Simulation summary

| Compound | Space group | Functional | Result |
|---|---|---|---|
| FeNi2Al3 | P4/mmm, no. 123 | r²SCAN | occupation n_3d per Fe atom 7.1; DOS-weighted average of E − E_F over occupied Fe 3d states -1.56 eV; occupation n_3d per Ni atom 9.0; DOS-weighted average of E − E_F over occupied Ni 3d states -2.43 eV; occupation n_3p per Al atom 2.4; DOS-weighted average of E − E_F over occupied Al 3p states -4.35 eV |
| alpha-CuMoO4 | - | r²SCAN | ΔH_f -1.64 eV/atom |